Calculated properties

Formula; Space group; Method; Calculated energy band gap [eV]
trigonal ordered Ga0.5Al0.5Sb; P3m1, no. 156; GW (G0W0 from PBE); 0.6